Computed values

Q: What does DFT-PBEsol give for antifluorite sodium selenide (Fm-3m) (+2% (110) biaxial strain, out-of-plane dimension fixed)?
A: The lowest optical phonon at the zone centre (negative if imaginary) is 143.8 cm⁻¹, the mean electronic relative permittivity is 3.982 and the long-wavelength refractive index (mean over directions) is 1.995.

Q: What does DFT-PBE give for MoVO<sub>2</sub> (P-3m1) (remark: doubtful)?
A: The density is 7.680 g/cm³, the mean distance to the nearest neighbour is 2.153 Å, the lattice constant a is 2.736 Å, the lattice constant c is 5.968 Å and the mean distance from the O site to its 6 nearest neighbours is 2.173 Å.

Q: What does DFT-PBEsol give for ordered AlP<sub>0.5</sub>As<sub>0.5</sub> (P3m1) (sheared by +1.2% between the [1-100] and [0001] axes) (remark: without LO-TO splitting)?
A: The top optical phonon is 412 cm-1.

Task: estimate the DFT-PBE result for SnHfO<sub>4</sub> (Cmmm) (+1% [001] uniaxial strain).
Answer: longest distance from Hf to its first shell of neighbours 2.099 Å and mean transverse strain -0.326 %

Task: estimate the PET-OMat-S (machine-learned potential) result for TlAgSe<sub>2</sub> (P3m1).
Answer: energy of formation -0.2 eV/atom

Q: What does DFT (LDA) give for an isolated sheet of ordered Sn<sub>0.375</sub>Ge<sub>0.625</sub>S<sub>0.5</sub>Se<sub>0.5</sub> (strained +2% along both in-plane axes)?
A: The mean electron mass is 0.19 m_e.

Q: What does HSE06@PBE give for Sn3SiO8 (Immm)?
A: The calculated band gap is 3.3 eV.

Task: estimate the DFT-PBEsol result for SnCdLa<sub>2</sub>O<sub>6</sub> (P4/mmm).
Answer: volume 14 Å³/atom

Q: What does DFT-PBEsol give for Tl2Ba2CuO6 (I4/mmm) (+1.5% biaxial strain in the (100) plane) (remark: doubtful)?
A: The density of states within about 0.4 eV of the Fermi level is 0.117 states/eV per atom.

When GeO2 (P42/mnm) is measured, the band gap is 4.68 eV (rutile).
Q: What does GW (G0W0 from PBE) give for rutile germanium dioxide?
A: The calculated band gap is 4.0 eV.

Q: What does DFT-r2SCAN give for elpasolite CLLC (sheared by +1.5% between the [001] and [110] axes) (remark: without LO-TO splitting)?
A: The top optical phonon is 275 cm-1.

Task: estimate the SCAN result for Ru<sub>2</sub>Ba<sub>2</sub>N<sub>3</sub>F<sub>3</sub> (Fmm2) (remark: doubtful: it includes the strain energy of another functional's geometry).
Answer: energy of formation -1.5 eV/atom